DFT results

Ti6Sn2N (Fm-3m), partner: MgO(001); r2SCAN+rVV10; work of adhesion to the MgO(001) surface from r2SCAN with the rVV10 van der Waals correction: 2.42 J/m²; wetting ratio Wad/2γ with MgO(001) (r²SCAN+rVV10): 0.65
ScZrTiOs3 (P4mm), partner: MgO(001); r2SCAN+rVV10; work of adhesion to the MgO(001) surface from r2SCAN with the rVV10 van der Waals correction: 2.74 J/m²